| compound | space group | theory | calculated band gap Eg [eV] |
|---|---|---|---|
| Mg2RuH6 | Fm-3m | HSE06 hybrid DFT | 4.54 |